TlBiMn2O6 in #146; hybrid DFT (HSE06); calculated least direct gap 1.03 eV; calculated band gap with spin-orbit coupling 0.78 eV
AuCrSnS3 in #63; hybrid DFT (HSE06); calculated least direct gap 1.40 eV; calculated band gap with spin-orbit coupling 0.81 eV
Pu2Te4O11Cl2 in #2; r2SCAN+U; calculated least direct gap 2.02 eV; calculated band gap with spin-orbit coupling 2.02 eV
RbK2AlF6 in #14; hybrid DFT (HSE06); calculated least direct gap 8.76 eV; calculated band gap with spin-orbit coupling 8.65 eV
olivine-type Ca2SiSe4; hybrid DFT (HSE06); calculated least direct gap 3.46 eV; calculated band gap with spin-orbit coupling 3.44 eV
tetragonal double perovskite barium holmium tantalate; hybrid DFT (HSE06) (remark: 4f levels left out); calculated least direct gap 5.06 eV; calculated band gap with spin-orbit coupling 4.95 eV; calculated least direct gap with spin-orbit coupling 4.95 eV
MnONH in #160; hybrid DFT (HSE06); calculated least direct gap 3.52 eV
TlPuTiCl6 in #15; hybrid DFT (HSE06); calculated least direct gap 1.66 eV
Tl2SrTa2O7 in #12; hybrid DFT (HSE06); calculated least direct gap 3.71 eV; calculated band gap with spin-orbit coupling 2.79 eV; calculated least direct gap with spin-orbit coupling 3.68 eV
Co3Mn3Nb2O16 in #1; hybrid DFT (HSE06); calculated least direct gap 2.67 eV
In3SeBr7 in P3m1; hybrid DFT (HSE06); calculated least direct gap 3.14 eV; calculated band gap with spin-orbit coupling 2.96 eV; calculated least direct gap with spin-orbit coupling 3.00 eV
HgRhPuO6 in #163; DFT (r2SCAN); calculated least direct gap 0.62 eV; calculated band gap with spin-orbit coupling 0.30 eV
Na4OIBr in I4mm; DFT (r2SCAN); calculated least direct gap 2.84 eV; calculated band gap with spin-orbit coupling 2.82 eV
MgSe2O6F2 in #147; hybrid DFT (HSE06); calculated least direct gap 6.05 eV; calculated band gap with spin-orbit coupling 5.91 eV
AgInTeS in #24; hybrid DFT (HSE06); calculated least direct gap 1.20 eV; calculated band gap with spin-orbit coupling 1.06 eV; calculated least direct gap with spin-orbit coupling 1.06 eV
Yb2MgRuO6 in #148; hybrid DFT (HSE06); calculated least direct gap 1.89 eV
CsGaBiH in #156; hybrid DFT (HSE06); calculated least direct gap 0.34 eV; calculated band gap with spin-orbit coupling 0.00 eV
LiCr2VO6 in #146; hybrid DFT (HSE06); calculated least direct gap 2.55 eV
Sr2Cu2CmRuO9 in P3m1; hybrid DFT (HSE06); calculated least direct gap 1.53 eV
K3La2ErSe6 in C2/m; hybrid DFT (HSE06) (remark: 4f levels left out); calculated least direct gap 3.23 eV
Ti3SBr6Cl in #156; hybrid DFT (HSE06); calculated least direct gap 2.33 eV
Sr2Ni(SeO3)3 in #2; hybrid DFT (HSE06); calculated least direct gap 4.70 eV
K2Sc2TeS6 in #12; hybrid DFT (HSE06); calculated least direct gap 2.96 eV; calculated band gap with spin-orbit coupling 2.74 eV; calculated least direct gap with spin-orbit coupling 2.74 eV
C16H14CaN2O4 in #15; hybrid DFT (HSE06); calculated least direct gap 3.62 eV; calculated band gap with spin-orbit coupling 3.62 eV
BaYNiS3 in Cmcm; hybrid DFT (HSE06); calculated least direct gap 1.28 eV
InGa2N3 in #9; hybrid DFT (HSE06); calculated least direct gap 1.92 eV; calculated band gap with spin-orbit coupling 1.92 eV
NpZrS4 in #12; hybrid DFT (HSE06); calculated least direct gap 2.37 eV
C15H14N2OS2 in #2; hybrid DFT (HSE06); calculated least direct gap 2.95 eV; calculated band gap with spin-orbit coupling 2.95 eV
Bi2CuF12 in P-1; hybrid DFT (HSE06); calculated least direct gap 2.87 eV; calculated band gap with spin-orbit coupling 2.83 eV
Be4(P2S6)3 in #12; r2SCAN+rVV10; calculated least direct gap 2.02 eV
NaSrPuCl6 in #163; r2SCAN+U; calculated least direct gap 2.05 eV; calculated band gap with spin-orbit coupling 1.90 eV
C22H30MgN4O12 in #2; r2SCAN+rVV10; calculated least direct gap 3.79 eV